Simulation summary

Within r2SCAN, rhombohedral MgAu2Zn4 (R-3m) is found to have an average volume per atom of 16.6 A^3/atom.

monoclinic Ba3AgSn (P21/m) was studied in r2SCAN, where its average volume per atom equals 40.8 A^3/atom.